Calculations on Au2In2Sb in #164 with DFT (LDA) (remark: doubtful) yield a D(E) averaged from about 0.2 eV below to about 0.2 eV above E_F of 0.386 states/eV per atom.

Calculations on Pd4AuCu in P4/mmm with rev-vdW-DF2 yield a D(E) averaged from about 0.2 eV below to about 0.2 eV above E_F of 1.341 states/eV per atom.

With hybrid DFT (HSE06), we obtain for MgSc3Cu2 in #123 a D(E) averaged from about 0.2 eV below to about 0.2 eV above E_F of 0.483 states/eV per atom.

Calculations on Ca2PdNiZn in Imm2 (+1.5% biaxial strain in the (001) plane) with HSE12s yield a D(E) averaged from about 0.2 eV below to about 0.2 eV above E_F of 0.353 states/eV per atom, an energy difference ΔE with respect to the unstrained lattice of 2.540 meV per atom and a mean biaxial stress (tension positive) of 1.322 GPa.

With WC, we obtain for Ta2Si in #140 (+2.4% equibiaxial strain in (110), other strain components zero) a D(E) averaged from about 0.2 eV below to about 0.2 eV above E_F of 0.577 states/eV per atom.

With DFT (PBEsol), we obtain for YTi2N3 in #139 a D(E) averaged from about 0.2 eV below to about 0.2 eV above E_F of 0.400 states/eV per atom, a G_VRH of 155.4 GPa, an E_VRH of 378.8 GPa, an elastic constant C11 of 418.6 GPa, an elastic constant C12 of 152.6 GPa and an elastic constant C13 of 104.9 GPa.

Calculations on GaSb3STe5 in #160 with DFT (LDA) yield a D(E) averaged from about 0.2 eV below to about 0.2 eV above E_F of 0.156 states/eV per atom.

Calculations on NiAu2Zn in #123 with DFT (PBEsol) yield a D(E) averaged from about 0.2 eV below to about 0.2 eV above E_F of 0.281 states/eV per atom, an average electron speed at the Fermi level of 5.245 10⁵ m/s, a G_VRH of 51.97 GPa, an E_VRH of 141.7 GPa, an elastic constant C11 of 231.4 GPa and an elastic constant C12 of 136.9 GPa.

With r2SCAN+rVV10, we obtain for Pd2CuAl in #139 a D(E) averaged from about 0.2 eV below to about 0.2 eV above E_F of 0.229 states/eV per atom and an average electron speed at the Fermi level of 10.38 10⁵ m/s.

With HSE12+SOC, we obtain for WIr4Al3 in #123 (fixed WCu4Al3 cell) (remark: doubtful: it relaxed to a cell whose proportions differ from the given one's by over 8%) a D(E) averaged from about 0.2 eV below to about 0.2 eV above E_F of 0.105 states/eV per atom.

With hybrid DFT (HSE06), we obtain for ordered HgS0.5Te0.5 in #160 a D(E) averaged from about 0.2 eV below to about 0.2 eV above E_F of 0.043 states/eV per atom.

Calculations on La4AsPCl4 in #12 with HSE06+D3(BJ) yield a D(E) averaged from about 0.2 eV below to about 0.2 eV above E_F of 0.261 states/eV per atom.

With TASK, we obtain for W2SnS4Se2 in #156 a D(E) averaged from about 0.2 eV below to about 0.2 eV above E_F of 0.167 states/eV per atom.

Calculations on CoPtSe4 in P2/m (-1.5% uniaxial strain along [010]) with SG4 yield a D(E) averaged from about 0.2 eV below to about 0.2 eV above E_F of 0.367 states/eV per atom.

With mBEEF, we obtain for CaAgInSi2 in #119 (remark: doubtful) a D(E) averaged from about 0.2 eV below to about 0.2 eV above E_F of 0.219 states/eV per atom.

With optB88-vdW, we obtain for LiTe2S in #8 a D(E) averaged from about 0.2 eV below to about 0.2 eV above E_F of 0.333 states/eV per atom, an average electron speed at the Fermi level of 3.830 10⁵ m/s, a ħω_p (directional average) of 2.404 eV and a (ρλ)_avg over directions of 38.53 10⁻¹⁶ Ω m².